Simulation summary

Q: What does r2SCAN meta-GGA give for Rb4Cu3MgF12 (Im-3)?
A: The magnetic moment is 0.1 μB/atom.